DFT results

crystal; space group; method; formation enthalpy [eV/atom]
tetragonal O7 Pr2 Sc2 Sr1; I4/mmm; PBEsol; -3.38